Computed values

r2SCAN run on Ba₆Sr₂RhPd in Fm3̄m finished: energy of formation = -0.20 eV per atom
r2SCAN run on CrRuRhSi in F4̄3m finished: energy of formation = -0.48 eV per atom
r2SCAN run on SrGaO(BO₃) in Pbam finished: energy of formation = -2.69 eV per atom
r2SCAN+rVV10 run on FrIBr₆ in C2/m finished: energy of formation = -0.51 eV per atom